When GeH4 on the pristine bixbyite Y2O3 (111) surface (coverage 0.52 per nm², intact) is calculated with r²SCAN+rVV10, the shortest bond from adsorbate H to surface Y is 2.66 Å and the largest change in Ge-H bond length on adsorption is 0.011 Å.